Calculated properties

PBEsol run on orthorhombic LaN4Zr3 (Cmmm) finished: enthalpy of formation = -1.73 eV per atom
RPA@r2SCAN run on monoclinic AgAlO8Te2 (C2/m) finished: enthalpy of formation = -1.28 eV per atom
PBEsol run on cubic Li8PoTe3 (Pm-3m) finished: enthalpy of formation = -0.98 eV per atom
PET-OMAD-S (machine-learned potential) run on trigonal Cu2MgSrZn2 (P-3m1) finished: enthalpy of formation = -0.15 eV per atom
HSE06 run on trigonal Al6NP5 (P3m1) finished: enthalpy of formation = -0.67 eV per atom
HSE06 run on monoclinic Mo5Ta3 (C2) finished: enthalpy of formation = -0.17 eV per atom
PBEsol run on hexagonal InNi6Sb (P-6m2) finished: enthalpy of formation = -0.15 eV per atom
optB88-vdW run on monoclinic Sc3Se2Te2 (C2/m) (remark: doubtful: it includes the strain energy of another functional's geometry) finished: enthalpy of formation = -1.53 eV per atom
PBEsol+D3(BJ) run on BaSr2Tl3Sn3H3 (R3) finished: enthalpy of formation = -0.38 eV per atom
optB86b-vdW run on orthorhombic Pb3Se2SnTe2 (Fmm2) finished: enthalpy of formation = -0.43 eV per atom
PET-OMat-S (machine-learned potential) run on NiCu3 (Pmmm) finished: enthalpy of formation = 0.01 eV per atom
r2SCAN run on tetragonal GeHfS (P4/nmm) finished: enthalpy of formation = -1.20 eV per atom
r2SCAN run on TiSi4C5 (P3m1) finished: enthalpy of formation = -0.29 eV per atom
r2SCAN run on tetragonal CuHgNaS4Sn (I-4) finished: enthalpy of formation = -0.59 eV per atom
LDA run on trigonal Nb2Se3Te (P3m1) finished: enthalpy of formation = -0.80 eV per atom
HSE06 run on tetragonal GaPd2Sc (P4/mmm) finished: enthalpy of formation = -0.94 eV per atom